Computed values

rVV10 predicts that AsI₄P₃Te₄ (space group P3m1, #156) has a K0 of 30 GPa.